Simulation summary

Formula & Space group & System & Method & Remark & Result \\
\hline
interstitial H near the interface of Si2N2O on Si(001) & - & 0.4 Å into the amorphous Si2N2O from interface 2, bonded to 1 N at charge +1, bonded to 1 N at charge -1, Fermi level at the VBM of Si, against H2 molecules & r²SCAN & one site in one model; the H stays a proton, with its electrons on the stack's own atoms; not checked against measurements & defect formation energy in charge state 0 0.63 eV; defect formation energy in charge state -1 1.30 eV \\
CH3C(CH2)NCHCHN adsorbed on Al-terminated NiAl(100) & - & - & RPBE//rev-vdW-DF2 & the same calculation in rev-vdW-DF2 missed its lab check & formation energy referenced to gas-phase CH4, NH3 and H2 5.50 eV \\
NF3 adsorbed on hydroxylated bixbyite In2O3(111), with 3.4 bridging OH per nm² & - & coverage 0.56 per nm², intact & r²SCAN+rVV10 & not checked against measurements; at best metastable, as a reacted form is lower in r2SCAN+rVV10 & electronic adsorption energy ΔE_ads, exothermic negative -0.40 eV \\
hexagonal La2O3 & - & Si atom occupying a La lattice site, charge -1, Cs symmetry, local vibrational mode: the 2nd highest of 2 & r²SCAN & its lab check passed, but had no case like this; the structure may be metastable in r2SCAN & harmonic frequency ω 667 cm-1; harmonic wavenumber for ²⁸Si → ³⁰Si isotopic substitution at the Si atom of the defect 658 cm-1; harmonic vibrational frequency with ¹⁸O substituted for ¹⁶O at an O site 1.73 Å from the defect Si atom 647 cm-1 \\
anatase TiO2 & I41/amd & Cr on Ti's site, charge +1, spin 1/2, about Cs symmetry, nucleus: O with 2 Ti at 1.88 to 1.92 Å and 1 Cr at 2.07 Å, 2.07 Å from the atom with the most spin & DD-PBE0 on HSE06 geometries & - & isotropic part of the ¹⁷O hyperfine tensor -0.84 MHz; axial component of the ¹⁷O hyperfine tensor, (A∥ − A_iso)/2 -4.68 MHz; oxygen-17 quadrupole coupling constant (QCC) 2.08 MHz; net unpaired spin inside the atomic Voronoi polyhedron 0.017 electrons \\
short-circuited TiN(111)/Hf0.5Zr0.5O2(001)/TiN(111) capacitor with a polar Pca2_1 film and Ti-terminated electrodes & - & 8 cation planes thick, ordered alloy, rock-salt TiN strained to fit the film, abrupt single-domain model, polarization counted from cubic fluorite, with Nb in place of the metal of the electrode's first plane at its top interface, polarized away from the top interface, planes counted from the interface that the polarization points away from & r²SCAN+rVV10 & not checked against measurements; the film became distorted at an interface & average Bader charge of the cations in cation plane 1 2.28 e; average Bader charge of the cations in cation plane 2 2.67 e; average Bader charge of the cations in cation plane 3 2.67 e; average Bader charge of the cations in cation plane 4 2.67 e; average Bader charge of the cations in cation plane 5 2.67 e; average Bader charge of the cations in cation plane 6 2.63 e \\
H/Si(111) (initially one H atop each surface Si) with 3.5 × 10¹⁴ cm⁻² of added HF & - & recoil ejection of F from the surface, F knocked outward at 0° to the surface normal, starting 0.28 Å below the highest atom, 1 F-Si bond to the substrate, 1.15 nm² supercell at 0 K & r²SCAN molecular dynamics & this method missed its lab check on differences between elements' cohesive energies; may be off, as the trajectory didn't conserve energy well; from the kinematics of one elastic head-on hit from behind, so not a sputtering threshold & minimum incident He ion energy to reach the recoil threshold 7.89 eV; minimum incident Ne ion energy to reach the recoil threshold 4.54 eV; minimum incident Ar ion energy to reach the recoil threshold 5.19 eV; minimum incident Kr ion energy to reach the recoil threshold 7.53 eV; minimum incident Xe ion energy to reach the recoil threshold 10.3 eV; min. e-beam energy for threshold recoil 37.9 keV \\
amorphous SiO_x (x = 1.5) in a supercell of composition Si44O66 & - & one He atom, at one cell's bottleneck, in a ring of 7 Si and 5 O atoms, centred 2.28 Å from the nearest atom of the undisturbed glass, closest contact He to O 2.38 Å, at the transition state & r²SCAN+rVV10 & the glass is a bond-switching model & helium partial charge from Bader analysis -0.02 e; largest shift in position of a host atom 0.22 Å; host strain energy 0.03 eV \\
polar orthorhombic (Pca21) ZrO2 with Nd on 6.25% of the cation sites and compensating vacancies on 1.56% of the O sites & - & (001) film, 0% biaxial strain, Zr30Nd2O63 SQS cell, homogeneous polarization switching with polar and spacer layers interchanged & r²SCAN & the same calculation in r2SCAN+rVV10 missed its lab check; real films switch at far lower fields & intrinsic switching field from the maximum slope of the energy path, forward 7.9 MV/cm; backward-switching intrinsic Ec, from the steepest gradient of the energy–polarization path 2.7 MV/cm \\
C vacancy near the interface of SiO2 on the (1-100) face of 4H-SiC & - & interface 2, 1.2 Å deep in SiC (4H polytype), site with Si coordination number 4 & r²SCAN & one site in one model; not converged with the cell's size; the same calculation in HSE06 missed its lab check & Hubbard U of the defect level, U_eff, with q = +1 as the middle charge state 0.04 eV \\
Mo & Im-3m, no. 229 & Mn-N pair (Mn on Mo's site and interstitial N), 108 atoms in the defect-free supercell & PBEsol on rescaled r²SCAN geometries & not checked against measurements; the functionals find different magnetic states; the interaction reaches far, so further shells and periodic images may matter & binding energy (most stable structure identified, positive for attraction and negative for repulsion) 0.978 eV \\
amorphous gallium zinc oxide with an atomic Ga:Zn ratio of 5:1 & - & Ga atom (neighbours O at 1.79, 1.83 and 1.83 Å; H at 1.59 Å; nearest metal Ga at 3.08 Å; 1.59 Å from the defect) at an O vacancy with two H 2.7 and 4.2 Å away (charge +2; as one H on metal and a hydroxyl; the missing O was bonded to 3 Ga; the metals nearest to the vacant site are Ga at 2.0 Å, Ga at 2.1 Å, Ga at 2.4 Å, Ga at 2.8 Å and Ga at 3.4 Å) & r²SCAN ΔSCF & not checked against measurements; a learned potential made the glass; without the cell's charged background, about 0.2 eV higher per unit of positive charge & XPS chemical shift ΔEb of the Ga 2p level relative to its mean in the defect-free film 0.11 eV \\
reaction AlH3(N(CH3)3)* → AlH2(N(CH3)3)* + H* on Al/Rh-terminated RhAl(110) precovered with 5.9 Cl per nm² & - & cell cross-section 1.01 nm^2 & optB88-vdW//rev-vdW-DF2 & the same calculation in rev-vdW-DF2 missed its lab check on clean surfaces' barriers; the layer rearranges into a higher form than its reference, and a lower one may exist & forward barrier Ea,fwd, referenced to the adsorbed reactant 0.17 eV; Ea,app (from the gas-phase reactant) -2.67 eV; change in apparent activation energy relative to the clean surface, both measured from the gas phase 0.27 eV \\
clean Ta(110) surface & - & N atom (in C6H18N3Ti; bonded to 2 C and Ti, and to Ta of the surface; one of 2 alike) of the adsorbed product of the step Ti(NMe2)4 → Ti(NMe2)3* + NMe2*, surface coverage 0.81 nm⁻² & PBEsol ΔSCF on r²SCAN+rVV10 geometries & not checked against measurements; the product may have lower forms & N 1s BE shift vs. N bonded to 2 C and Ti in Ti(NMe2)4(g) (adsorbate-free surface WF added) 0.62 eV \\
anatase TiO2 with 1 La for Ti and 1 P for Ti in 16 formula units & - & lowest arrangement found, stress-free, space group P1, the ideal anatase cell's axes a ≤ b & DFT-LDA & the same calculation in r2SCAN+rVV10 missed its lab check; the cell is polar, so this may be a frozen ferroelectric's response & frequency of the soft mode polarized along a 281 cm-1; soft-mode frequency (E ∥ b) 252 cm-1; frequency of the c-polarised soft phonon 303 cm-1; fractional soft-mode contribution to ε_ion along a 0.14; relative contribution of the soft mode to the lattice dielectric constant along b 0.11; proportion of the ionic dielectric response along c arising from the soft phonon 0.08 \\
amorphous In-Zn oxide (In:Zn = 1:1) & - & O atom (bonded to 1 In and 3 Zn; 3.26 Å from the defect) at interstitial H (charge -1; as a hydroxyl; nearest metals Zn at 2.3 Å, Zn at 2.5 Å, In at 2.8 Å, Zn at 3.3 Å and In at 3.3 Å) & r²SCAN & such values missed their lab check; a learned potential made the glass; it may ionize in a larger cell; metals trap two of the electrons, and in HSE06 such forms are almost never as stable as charge +1; the sign means little, as η is near 1 & ¹⁷O C_Q -1.83 MHz; electric-field-gradient (EFG) asymmetry η 0.90 \\
gaseous CHF=CF & - & name: 1,2-difluorovinyl radical & binary-encounter-Bethe (BEB) theory on G0W0 levels//ωB97X-D3(BJ) & not checked against measurements & electron-impact ionization rate constant (Maxwellian EEDF, Te = 2 eV) 7.3e-17 m³/s; electron-impact ionization rate constant (Maxwellian EEDF, Te = 3 eV) 6.7e-16 m³/s; electron-impact ionization rate constant (Maxwellian EEDF, Te = 5 eV) 5.1e-15 m³/s; electron-impact ionization rate constant (Maxwellian EEDF, Te = 10 eV) 3.1e-14 m³/s \\
the aqueous reaction NH2OH + GeH(OH)2(SiH3) → GeH(OH)2(ONH2) + SiH4 & - & undissociated molecules at 1 mol/L in pure water, no explicit solvent & r²SCAN-D4/SMD//B3LYP-D4 & checked against only a few measurements & ΔrG(25 °C) -29.6 kJ mol⁻¹ \\
amorphous indium zinc oxide with an atomic In:Zn ratio of 1:5 & - & O atom (bonded to 3 Zn; to 4 Zn without the defect; 1.56 Å from the defect) at interstitial H (charge +1; as a hydroxyl; nearest metals Zn at 2.4 Å, Zn at 2.5 Å, Zn at 2.5 Å, Zn at 2.6 Å and In at 2.7 Å) & r²SCAN & such values missed their lab check; a learned potential made the glass; the sign means little, as η is near 1 & ¹⁷O C_Q -3.15 MHz; electric-field-gradient (EFG) asymmetry η 0.97 \\
hydroxylated (101) surface of α-cristobalite SiO2, 4.9 OH nm⁻², all single silanols & - & reaction O-Co(C5H5)* + N2H4 → O-Co(NHNH2)* + CpH (co-reactant's ligand exchange; following O-H* + CoCp2 → O-Co(C5H5)* + CpH; the grafted Co is bonded to one O and one OH of the surface), periodic surface cell, 1.63 nm² & transition-state theory on RPBE//r²SCAN+rVV10 & r2SCAN+rVV10 missed its lab check on barriers; a lower path may exist; a spin crossing wasn't calculated; the products lie above the transition state; the reference surface isn't in its lowest form & base-10 logarithm of the rate constant (s⁻¹) at 100 °C, with the adsorbed state as the initial state -4.5; base-10 logarithm of the rate constant (s⁻¹) at 200 °C, with the adsorbed state as the initial state -0.9; base-10 logarithm of the rate constant (s⁻¹) at 300 °C, with the adsorbed state as the initial state 1.5; base-10 logarithm of the rate constant (s⁻¹) at 400 °C, with the adsorbed state as the initial state 3.2 \\
the reaction Al(CH3CH(CH2)CH3)3* → Al(CH3CH(CH2)CH3)2* + CH3CH(CH2)CH3* on Al-terminated RuAl(100) precovered with 1.9 Me-amd per nm² & - & 1.61 nm² cell, Me-amd: N,N'-dimethylacetamidinate & rev-vdW-DF2 & this method missed its lab check on clean surfaces' barriers; the barrier may be far too high, as the path may not begin at the reactant's lowest pose; the saddle has no imaginary mode on a rigid slab; the clean surface was searched harder than the layer & change in apparent activation energy relative to the clean surface, both measured from the gas phase 0.23 eV \\
amorphous indium gallium zinc oxide with an atomic ratio of In:Ga:Zn = 3:1:1 & - & O atom (bonded to 1 In, 1 Ga and 2 Zn; 3.53 Å from the defect) at interstitial H (charge -1; as H on metal; nearest metals Zn at 1.7 Å, In at 1.8 Å, Zn at 2.8 Å, Ga at 3.1 Å and In at 3.2 Å) & LAK on r²SCAN geometries & such values missed their lab check; a learned potential made the glass; usually not the lowest form at this charge; the sign means little, as η is near 1 & ¹⁷O C_Q 1.99 MHz \\
amorphous In-Ga-Zn oxide (In:Ga:Zn = 1:2:1) & - & Zn atom (neighbours O at 1.94, 1.97, 2.01 and 2.05 Å; nearest metal In at 2.96 Å; 4.78 Å from the defect) at an O vacancy with two H 2.4 and 2.7 Å away (charge +1; as H2; the missing O was bonded to 1 In, 1 Ga and 1 Zn; the metals nearest to the vacant site are Ga at 2.0 Å, Zn at 2.0 Å, In at 2.9 Å, Ga at 3.1 Å and Ga at 3.2 Å) & HSE06 on r²SCAN geometries & a learned potential made the glass; this form is never the stable one in HSE06 & local s spin magnetization inside the PAW sphere 0.003 electrons; p-orbital spin population in the atom's PAW sphere 0.002 electrons; d-orbital spin population in the atom's PAW sphere 0.001 electrons \\
polar orthorhombic (Pca21) ZrO2 with Sc on 12.5% of the cation sites and compensating vacancies on 3.12% of the O sites & - & coherent with the (001) plane of the polar phase at 0% biaxial strain, in its own most stable orientation, one SQS supercell (Zr28Sc4O62) & DFT-LDA & not checked against measurements & total energy difference with respect to the Pca2_1 ferroelectric film 0.0 meV per formula unit \\
originally bare monoclinic HfO2(-111) on which O has been replaced by 2 Cl at 0.8 per nm² & - & recoil ejection of HfCl from the surface, 19.76 eV recoil along the outward surface normal applied to HfCl as a unit, bridging ligands included, 6 Hf-O and 1 Cl-Hf surface bonds, Hf 2.45 Å beneath the topmost atom, 1.31 nm² supercell, T = 0 K, single MD trajectory, fragment taken as the kicked atoms with any ligands carried along, less any that detached & r²SCAN molecular dynamics & - & F_max, restoring force on the departing fragment 6.37 eV/Å; rise of the departing fragment at the greatest force 0.66 Å \\
gaseous Fe(acac) & - & name: (acetylacetonato)iron & binary-encounter-Bethe (BEB) theory on G0W0 levels//ωB97X-D3(BJ) & not checked against measurements; a ground state's spin is unsure & σ_ion (total, electron impact, 50 eV) 17.9 Å²; σ_ion (total, electron impact, 70 eV) 19.2 Å²; σ_ion (total, electron impact, 100 eV) 19.1 Å²; σ_ion (total, electron impact, 200 eV) 15.9 Å²; σ_ion (total, electron impact, 500 eV) 9.80 Å²; σ_ion (total, electron impact, 1000 eV) 6.08 Å² \\
Si2H6 on clean InP(110) & - & 0.68 intact molecules per nm² & r²SCAN+rVV10 & some Bader basins are ill defined & Bader charge on the adsorbate (net, positive for electron loss) -0.01 e \\
bare Ir(111) & - & reaction W(CO)6 → W(CO)5* + CO* (dissociative adsorption), 1.02 nm² cell & RPBE//r²SCAN+rVV10 & not checked against measurements & energy of the product at the best site found, relative to the separated reactants -1.27 eV \\
interstitially incorporated Rh in amorphous AlN & - & q = -1 e, Fermi level in mid-gap, arithmetic mean over the global-minimum sites of the cells & r²SCAN+rVV10 on r²SCAN geometries & not checked against measurements; a learned potential made the glass & insertion energy relative to bulk Rh 1.56 eV; E_sol (ref. free Rh atom) -4.23 eV \\
reaction Ni(CH2CHCH2)(Cp)* → Ni(CH2CCH2)(Cp)* + H* on Si-terminated NiSi2(111) precovered with 5.2 H per nm² & - & cell cross-section 1.15 nm^2 & rev-vdW-DF2 & this method missed its lab check on clean surfaces' barriers; the saddle is mainly another motion than the bond's breaking; the clean surface's value is doubtful & change in apparent activation energy relative to the clean surface, both measured from the gas phase 0.49 eV \\
θ-Al2O3 & C2/m, no. 12 & N atom occupying an O lattice site paired with an Al monovacancy, charge +3, spin 1/2, on the Al site with 4 O at a mean 1.77 Å and the O site with 3 Al at a mean 1.83 Å, about Cs symmetry, nucleus: O with 4 Al at 1.82 to 2.03 Å, 3.23 Å from the atom with the most spin & r²SCAN on HSE06 geometries & - & oxygen-17 quadrupole coupling constant (QCC) -0.87 MHz; net unpaired spin inside the atomic Voronoi polyhedron 0.004 electrons \\
amorphous In-Ga oxide (In:Ga = 3:1) & - & Ga atom (bonded to 4 O; 3.41 Å from the defect) at an O vacancy holding one H (charge +1; as H on metal; the missing O was bonded to 3 In and 1 Ga; nearest metals Ga at 1.8 Å, In at 2.2 Å, In at 2.3 Å, In at 2.8 Å and Ga at 3.4 Å) & r²SCAN & not checked against measurements; a learned potential made the glass; without the cell's charged background, about 0.2 eV higher per unit of positive charge; with the core hole its sign may differ & initial-state chemical shift of the Ga 1s binding energy from its mean in the defect-free film 0.09 eV; initial-state contribution to the Ga 1s binding energy shift, referenced to the same atom with no defect present 0.22 eV \\